antiparallel bilayer of H-WTe2 on ZrS2 midway between AbC AcA and AbC BaB stacking, stacking notation starts at the bottom, capitals mark anions, common in-plane lattice imposed on the layers | LDA (remark: not checked against measurements; rough, as the gap is nearly or fully closed) | energy relative to AbC AcA stacking 42.52 meV per unit cell | van der Waals gap (distance between facing atomic planes) 3.150 angstrom | electrostatic potential difference (vacuum above minus vacuum below) 606.4 mV
antiparallel bilayer of H-WTe2 on PtS2 in AbC CbC stacking, stacking notation starts at the bottom, capitals mark anions, common in-plane lattice imposed on the layers | HSE06-D3(BJ) on r²SCAN+rVV10 geometries (remark: not checked against measurements; sensitive to the layer spacing, which this method didn't relax) | energy relative to AbC AcA stacking 202.75 meV per unit cell